| crystal | system | functional | remark | result |
|---|---|---|---|---|
| OH-terminated α-cristobalite SiO2(101) bearing 4.9 single Si–OH groups per square nanometer | surface O atom (bonded to Si, and to Si of the adsorbate; level with the adsorbate-free surface's top heavy atom) beside the adsorbed product of the step O-SiMe2(OMe)* + O3 → O-SiMe(OMe)(OOOMe)* (earlier: SiMe2(OMe)2 binds at O-H and loses OMe as MeOH), coverage 0.61 per nm² | r2SCAN ΔSCF on r2SCAN+rVV10 geometries | its lab check passed, but had no case like this; the product may have lower forms | core-level O 1s binding energy (from the vacuum level of the adsorbate-free surface, calibrated to one measured line) 538.08 eV; core-level O 1s binding-energy shift (relative to the substrate's own line) 0.10 eV; initial-state part of the O 1s shift (relative to the substrate's own line) 0.05 eV; final-state (screening) part of the O 1s shift (relative to the substrate's own line) 0.05 eV |
| am-HfO2 with a surface OH concentration of 6.7 per nm² | O atom (bonded to H and Si, and to Hf of the surface; donating an H bond to O) of intact adsorbed SiMe3(OH), coverage 0.84 per nm² | HSE06 ΔSCF on r2SCAN+rVV10 geometries | its lab check passed, but had no case like this; one small patch, and a learned potential made the glass | core-level O 1s binding energy (from the vacuum level of the adsorbate-free surface, calibrated to one measured line) 536.87 eV; core-level O 1s binding-energy shift (relative to the substrate's own line) 2.52 eV |